SnAg₃ [Imm2], (100)-oriented surface, t_film = 9.4 Å by DFT-HSE06 -> work function 4.25 eV
Sc₂Ba₃O₇ [I4/mmm], neutral interstitial Li atom, relative to the pure elements, supercell of 60 atoms by DFT-PBEsol (remark: doubtful: a missing or small moment may come from starting with too little spin, or none) -> formation energy -2.27 eV
Ti2Pt2Pd [P4/mbm], Zn substituting for Pt, 1 in 12 by DFT-r2SCAN -> substitution energy 1.41 eV
AlZr₂Si₂ [C2/c] by DFT-r2SCAN -> lattice constant a 9.285 Å, lattice constant b 5.233 Å, lattice constant c 7.250 Å, density 5.189 g/cm³, mean distance to the nearest neighbour 2.584 Å, β of the conventional cell 105.2 °
Al₄Pt₂Ti [R3̄m] by DFT-r2SCAN -> density of states within about 0.2 eV of the Fermi level 0.507 states/eV per atom, spin polarisation near the Fermi level 63.15 %, largest spin moment on one atom 0.821 μB
InZnBa₂ [Fm3̄m], (110)-oriented surface, t_film = 11.6 Å by DFT-HSE06 -> theoretical band gap 0.00 eV
SnGe₃O₈ [P2/m] by HSE12 -> theoretical widest gap near the Fermi level 4.064 eV, theoretical gap between filled and empty levels 4.064 eV
Zn₂Ca₂Sr [Cmmm] by DFT-PBEsol -> density of states within about 0.2 eV of the Fermi level 0.833 states/eV per atom, shear modulus (Hill average) 14.19 GPa, Young's modulus (Hill average) 36.03 GPa, Poisson's ratio (Hill average) 0.270, longitudinal speed of sound in a polycrystal 3.713 km/s, transverse speed of sound in a polycrystal 2.085 km/s
Cu₃PS₄ [Pmn2₁] by HISS -> theoretical widest gap near the Fermi level 2.714 eV, theoretical gap between filled and empty levels 2.714 eV
Ga₂In₄B₂As₇N [P1], closely spaced dopants by DFT-PBEsol (remark: doubtful: the reference from which the result counts may be unsound) -> interaction energy of the pair (negative for attraction) -0.091 eV
Y2Co2Ga [Cmmm], (100) surface, 3.7 Å film by DFT-HSE06 -> density of states within about 0.2 eV of the Fermi level 0.514 states/eV per atom, spin polarisation near the Fermi level 11.93 %, largest spin moment on one atom 1.573 μB
AgPt₆Zr [P4/mmm] by BEEF-vdW -> formation energy -0.53 eV/atom
Al₅TaTi₄ [P4/mmm], (110)-oriented surface, t_film = 5.9 Å by DFT-r2SCAN -> surface energy 1.91 J/m2
TaHf₂Se₄Te₂ [P3m1], neutral vacancy on the Se sublattice (site 3 of 4), 36-atom simulation cell by HSE06+D3(BJ) -> density of states within about 0.4 eV of the Fermi level 0.312 states/eV per atom
TiZrSr₂O₆ [I4/m], neutral Ti antisite on the Sr site, 30-atom simulation cell by DFT-r2SCAN -> mean outward shift of the defect site's first shell of neighbours -0.060 Å, largest shift of a host atom 0.753 Å
Al₃PdCo₂ [P4/mmm], (110)-oriented surface, t_film = 4.0 Å by DFT-r2SCAN -> theoretical band gap 0.00 eV
Mg3Pd [P63cm], neutral Mg-on-Pd antisite, 24-atom cell, Pd-rich by MACE-MPA-0 (machine-learned potential) -> formation energy 2.96 eV
AlTi₂ [I4/mmm], Cd-for-Al substitution, sublattice concentration 1/9 by PET-OMAD-S (machine-learned potential) -> substitution energy 0.73 eV
Ir2Pt6GeSi7 [Pm], neutral Pt interstitial, 32-atom cell, from the pure elements by DFT-HSE06 (remark: doubtful: it includes the strain energy of another functional's geometry) -> formation energy 1.53 eV
Ca₆S₅ [C2/m], (010)-oriented surface, t_film = 17.9 Å by HISS -> theoretical band gap 1.19 eV
Ga₂ZnBa₈ [C2/m], (110)-oriented surface, t_film = 5.5 Å by DFT-PBEsol -> work function 2.28 eV
YSrF₅ [C2/c], Ti-for-Y substitution, sublattice concentration 1/4 by r²SCAN+rVV10 -> theoretical widest gap near the Fermi level 4.317 eV, theoretical gap between filled and empty levels 1.369 eV
InZnZr₄C₂ [P6̄m2], (112̄0)-oriented surface, t_film = 8.3 Å by DFT-r2SCAN -> theoretical band gap 0.00 eV
Ta₂CaBaO₆ [P4/mmm], neutral vacancy on the Ta sublattice, relative to the pure elements, supercell of 40 atoms by DFT-r2SCAN -> formation energy -0.85 eV